First-principles data

At the r2SCAN+U+rVV10 level, CrPaCl<sub>6</sub> in No. 12 shows an electron band mass of 3.00 m₀.